DFT results

slab of Si(100)-(2×1) with each dimer atom capped by one Cl and 0.8 caps per nm² subsequently exchanged for F, recoil ejection of SiF from the surface, one run with SiF recoiling as a unit at an initial 8.288 eV along the outward normal, bound to the surface by 3 Si–Si bonds, its Si starting 1.95 Å below the uppermost atom, 1.18 nm² supercell at 0 K
functional: r2SCAN molecular dynamics
rise of the SiF (at 105.31 fs): 3.54 Å
rise of the SiF (at 128.18 fs): 4.01 Å